Simulation summary

Formula	Space group	Case	Functional	Remark	Spin density integrated over the atom's Voronoi cell [electrons]
4H-SiC	-	P_Si–F_i complex, 4H polytype, charge +1, spin 1/2, on the quasi-cubic site of Si, about C1 symmetry, nucleus: F with 1 Si at 1.64 Å, part of the defect, 2.02 Å from the atom with the most spin	PBEsol on HSE06 geometries	this charge is never the stable one	0.091
HfO2	Pca21	Mg on Hf's site, charge -1, spin 1/2, about C1 symmetry, nucleus: Hf with 7 O at 2.02 to 2.24 Å, 2.24 Å from the atom with the most spin	DD-PBE0 on HSE06 geometries	this charge is never the stable one; the electron may be partly the host's own	-0.010
hafnium zirconium oxide HfZrO4	#7	Au_Hf, polar orthorhombic phase, Hf and Zr in alternate (001) planes, charge 0, spin 1/2, about C1 symmetry, nucleus: Au with 5 O at 2.00 to 2.20 Å, part of the defect, 2.2 Å from the atom with the most spin	PBEsol on HSE06 geometries	-	0.329
diamond cubic Si	Fd-3m	N on Si's site next to S on Si's site, charge 0, spin 1/2, about C3v symmetry, nucleus: Si with 4 Si at 2.35 to 2.38 Å, 3.8 Å from the atom with the most spin, mean of 6 alike	r2SCAN on HSE06 geometries	the cell is far too small for this state; sensitive to the k-mesh	0.011
monoclinic ZrO2	#14	Hf_Zr–La_Zr complex, charge 0, spin 1/2, about C1 symmetry, nucleus: La with 7 O at 2.25 to 2.45 Å, part of the defect, 2.38 Å from the atom with the most spin	r2SCAN on HSE06 geometries	a lower, rearranged state exists	0.023